Simulation summary

Q: What does HSE06 hybrid DFT give for PaZrMoO6 (P-31c)?
A: The magnitude of the largest Mo magnetic moment within atomic spheres is 1.84 Bohr magnetons.

Task: estimate the HSE06 hybrid DFT result for Na3Ni(CO3)(PO4) (sodium nickel carbonophosphate) (P2_1/m).
Answer: magnitude of the largest Ni magnetic moment within atomic spheres 1.73 Bohr magnetons

Q: What does HSE06 hybrid DFT give for NaF2 (Immm)?
A: The magnitude of the largest F magnetic moment within atomic spheres is 0.46 Bohr magnetons.

Q: What does HSE06 hybrid DFT give for Mn2BrCl4 (Fdd2)?
A: The magnitude of the largest Mn magnetic moment within atomic spheres is 4.12 Bohr magnetons.

Task: estimate the HSE06 hybrid DFT result for Sc2Se (Pnma).
Answer: magnitude of the largest Sc magnetic moment within atomic spheres 0.17 Bohr magnetons

Task: estimate the HSE06 hybrid DFT result for Sr3LaTi4O12 (Amm2).
Answer: magnitude of the largest Ti magnetic moment within atomic spheres 0.18 Bohr magnetons

Task: estimate the HSE06 hybrid DFT result for KCu7CdO2(SeO3)2Cl9 (C2/m).
Answer: magnitude of the largest Cu magnetic moment within atomic spheres 0.74 Bohr magnetons and magnitude of the largest O magnetic moment within atomic spheres 0.14 Bohr magnetons

Q: What does HSE06 hybrid DFT give for K2TlCuCl5 (P4/mmm)?
A: The magnitude of the largest Cu magnetic moment within atomic spheres is 0.57 Bohr magnetons and the magnitude of the largest Cl magnetic moment within atomic spheres is 0.10 Bohr magnetons.

Q: What does HSE06 hybrid DFT give for Rb2LiVBr6 (C2/m)?
A: The magnitude of the largest V magnetic moment within atomic spheres is 1.83 Bohr magnetons.

Q: What does HSE06 hybrid DFT give for BaPd4F12 (Im-3m)?
A: The magnitude of the largest Pd magnetic moment within atomic spheres is 0.98 Bohr magnetons.

Q: What does HSE06 hybrid DFT give for CaLa2NbO6 (R-3)?
A: The magnitude of the largest Nb magnetic moment within atomic spheres is 0.41 Bohr magnetons.

Task: estimate the HSE06 hybrid DFT result for C15H14BrCuN3O2 (P-1).
Answer: magnitude of the largest Cu magnetic moment within atomic spheres 0.70 Bohr magnetons